AlCrHfRu in F-43m, (111) plane strained biaxially by +0.8% by PBEsol -> calculated band gap 0.00 eV
manganese telluride in P6<sub>3</sub>/mmc, (0001) plane strained biaxially by +1% by PBEsol -> magnetic moment 0.00 μB/atom